1. α-alumina, calcium substituting for aluminum next to calcium substituting for aluminum (Ca(Al)–Ca(Al)), charge -1, spin 1/2, about C1 symmetry, nucleus: Ca with 6 O at 2.05 to 2.40 Å, part of the defect, 2.22 Å from the atom with the most spin: PBEsol on HSE06 geometries calcium-43 NQCC -5.30 MHz, spin density integrated over the atom's Voronoi cell -0.002 electrons
2. m-hafnium oxide, zirconium substituting for hafnium next to calcium substituting for hafnium (Zr(Hf)–Ca(Hf)), charge -1, spin 1/2, about C1 symmetry, nucleus: Ca with 7 O at 2.20 to 2.39 Å, part of the defect, 2.36 Å from the atom with the most spin: PBEsol on HSE06 geometries (remark: this charge is never the stable one) calcium-43 NQCC -3.51 MHz, spin density integrated over the atom's Voronoi cell 0.014 electrons
3. bixbyite yttrium oxide, calcium substituting for yttrium next to aluminum substituting for yttrium (Ca(Y)–Al(Y)), charge 0, spin 1/2, on the Y site with 6 O at a mean 2.28 Å and the Y site with 6 O at a mean 2.28 Å, about C1 symmetry, nucleus: Ca with 6 O at 2.33 to 2.55 Å, part of the defect, 2.37 Å from the atom with the most spin: r²SCAN on HSE06 geometries (remark: a lower, rearranged state exists) calcium-43 NQCC -4.26 MHz, spin density integrated over the atom's Voronoi cell -0.004 electrons
4. rutile tin dioxide (P42/mnm), calcium substituting for tin (Ca(Sn)), charge 0, spin 1, about C2v symmetry, nucleus: Ca with 6 O at 2.17 to 2.38 Å, part of the defect, 2.38 Å from the atom with the most spin: HSE calcium-43 NQCC -4.26 MHz, η_Q 0.31, spin density integrated over the atom's Voronoi cell -0.007 electrons, PAW-sphere s spin population of the atom -0.002 electrons, integrated p spin density inside the atomic PAW sphere -0.001 electrons, d-orbital spin population in the atom's PAW sphere -0.005 electrons
5. AlN (aluminum nitride), gallium substituting for aluminum next to calcium substituting for aluminum (Ga(Al)–Ca(Al)), charge +1, spin 1, about C1 symmetry, nucleus: Ca with 5 N at 2.16 to 2.86 Å, part of the defect, 2.22 Å from the atom with the most spin: r²SCAN on HSE06 geometries (remark: the sign means little, as η is near 1) calcium-43 NQCC -3.18 MHz
6. beta-Ga2O3 (C2/m), Ca on Ga's site next to F on O's site, charge +1, spin 1/2, on the O site with 3 Ga at a mean 1.91 Å and the Ga site with 6 O at a mean 2.00 Å, about C1 symmetry, nucleus: Ca with 5 O at 2.13 to 2.31 Å and 1 F at 2.24 Å, part of the defect, 2.31 Å from the atom with the most spin: HSE calcium-43 NQCC 4.47 MHz, η_Q 0.62, spin density integrated over the atom's Voronoi cell -0.001 electrons, PAW-sphere s spin population of the atom -0.001 electrons, d-orbital spin population in the atom's PAW sphere -0.001 electrons
7. GaN (gallium nitride), calcium substituting for gallium next to calcium substituting for gallium (Ca(Ga)–Ca(Ga)), charge -1, spin 1/2, about Cs symmetry, nucleus: Ca with 4 N at 2.20 to 2.24 Å, part of the defect, 2.24 Å from the atom with the most spin: HSE calcium-43 NQCC -3.10 MHz, η_Q 0.61, spin density integrated over the atom's Voronoi cell 0.037 electrons, PAW-sphere s spin population of the atom 0.006 electrons, integrated p spin density inside the atomic PAW sphere 0.009 electrons, d-orbital spin population in the atom's PAW sphere 0.023 electrons